{"formula": "Si dangling bond (backed by three C) with P in place of the Si near the interface of nitrided SiO2 on the polar faces of 4H-SiC", "case": "4H-SiC (0001) Si-face/SiO2 after nitridation, interface 1, 0.7 Å into the 4H-SiC", "xc": "HISS", "remark": "one site in one model; the same calculation in HSE06 missed its lab check", "thermodynamic charge-state transition energy (+2/+1) measured from the valence band top of 4H-SiC [eV]": 0.01, "thermodynamic charge-state transition energy (+1/0) measured from the valence band top of 4H-SiC [eV]": 1.03}